[GGA-PBEsol] (010)-oriented Ge6TeSe5 surface (Cm, No. 8), 17.8-Å-thick slab: surface energy σ = 0.4 J m⁻²
[HSE] FrSeO2F (P21/m), (010) surface, 9.9 Å film: surface energy σ = 0.2 J m⁻²